Calculated properties

Within DFT-PBEsol, the CoCuAl (110) surface [F-43m, cubic] (7.7 Å slab) is found to have a DOS near E_F (about ±0.2 eV) of 1.117 states/eV per atom.

Within PW91, the AuAg (11-20) surface [R-3m, rhombohedral] (7.3 Å slab) (remark: doubtful) is found to have a DOS near E_F (about ±0.2 eV) of 0.361 states/eV per atom.

Within DFT (LDA), TaTe2 [R-3m, rhombohedral] is found to have a DOS near E_F (about ±0.2 eV) of 0.651 states/eV per atom and an average Fermi velocity of 4.934 10⁵ m/s.

PtNiSi2 [Pmc2_1, orthorhombic] was studied in DFT-r2SCAN, where its DOS near E_F (about ±0.2 eV) equals 0.227 states/eV per atom.

the TiN (001) surface (6.3 Å slab) was studied in DFT-PBEsol, where its DOS near E_F (about ±0.2 eV) equals 0.390 states/eV per atom.

Within DFT-PBEsol, the In2NSb (11-20) surface [R3m, rhombohedral] (5.8 Å slab) is found to have a DOS near E_F (about ±0.2 eV) of 0.223 states/eV per atom.

Within DFT (LDA), the CrSn2 (0001) surface [P6_422, hexagonal] (9.9 Å slab) is found to have a DOS near E_F (about ±0.2 eV) of 0.871 states/eV per atom, a spin polarization around the Fermi energy of 11.56 % and a largest single-site spin moment (m_max) of 3.181 Bohr magnetons.

Within revPBE, the AgCu2Sn (100) surface [Pmn2_1, orthorhombic] (8.9 Å slab) is found to have a DOS near E_F (about ±0.2 eV) of 0.289 states/eV per atom.

A 2D sheet of TaNbSe2Te2 [Cm, monoclinic] (2 layers thick) was studied in DFT (LDA), where its DOS near E_F (about ±0.2 eV) equals 0.845 states/eV per atom.

Within DFT-PBE, a 2D sheet of 2H-TaS2 (3 layers thick) is found to have a DOS near E_F (about ±0.2 eV) of 0.741 states/eV per atom.

The (100) surface of MnFeNi2 [I-4m2] (3.6 Å film) was studied in DFT-PBE, where its DOS near E_F (about ±0.2 eV) equals 1.036 states/eV per atom, its spin polarization around the Fermi energy equals -66.28 % and its largest single-site spin moment (m_max) equals 3.894 Bohr magnetons.

MnP-type PdGe was studied in DFT-PBE, where its DOS near E_F (about ±0.2 eV) equals 0.280 states/eV per atom.

Within LDA (VWN), NbSSe [R3m, rhombohedral] is found to have a DOS near E_F (about ±0.2 eV) of 0.891 states/eV per atom and an average Fermi velocity of 2.317 10⁵ m/s.

VCl3 [R-3] was studied in PBE+D3(BJ), where its DOS near E_F (about ±0.2 eV) equals 0.942 states/eV per atom, its spin polarization around the Fermi energy equals 100 % and its largest single-site spin moment (m_max) equals 1.793 Bohr magnetons.

Within DFT (LDA), the MnFeTe2 (10-10) surface [P-3m1, trigonal] (10.8 Å slab) is found to have a DOS near E_F (about ±0.2 eV) of 1.014 states/eV per atom, a spin polarization around the Fermi energy of -30.08 % and a largest single-site spin moment (m_max) of 3.835 Bohr magnetons.

A (111) surface slab of Au3Cu (approximately 9 Å thick, with Mg on the outermost Au sites) was studied in optB86b-vdW (remark: doubtful), where its DOS near E_F (about ±0.2 eV) equals 0.393 states/eV per atom.